| compound | symmetry | theory | average volume per atom [A^3/atom] |
|---|---|---|---|
| Sn8Au2Pd3 | Cmmm, No. 65 | r2SCAN | 22.8 |
| Sn2Pt2NbSc | Pmn21, No. 31 | r2SCAN | 20.8 |
| La6BiSb5 | C2/m | r2SCAN+rVV10 | 35.1 |
| LiPtF6 | P-31c | r2SCAN | 11.9 |
| CuCaSi | I41md, No. 109 | r2SCAN | 19.8 |
| Ga9ZnMg2 | P4/mmm, No. 123 | r2SCAN | 17.5 |
| PuCsO4 | P21/c, No. 14 | r2SCAN | 18.5 |
| TaNbZn | Cmmm | r2SCAN | 16.6 |
| Ni6Sb | R-3m, No. 166 | r2SCAN | 11.7 |
| Al2Ga7Zn2 | C2/m, No. 12 | r2SCAN | 17.8 |
| Cu2Mn2Ca3P4 | P-3m1, No. 164 | r2SCAN | 18.8 |
| RbPaB2O6 | C2/c, No. 15 | r2SCAN | 15.2 |
| La2PdScO6 | C2/m | r2SCAN | 13.3 |
| LiSiF5 | C2/c | r2SCAN | 12.5 |
| SrBa3As2N | Immm, No. 71 | r2SCAN+rVV10 | 31.1 |
| Ga2InCa2 | Cmmm, No. 65 | r2SCAN | 24.4 |